DFT results

crystal & space group & system & method & largest atomic spin magnetic moment [μ_B] \\
\hline
monoclinic FeBi$_2$F$_8$ (110) & C2/m & 11.5 Å thick & PBEsol & 3.432 \\
MnCu3Te4 & P-43m & neutral Cu-on-Mn antisite, 32-atom cell & HSE12 & 4.137 \\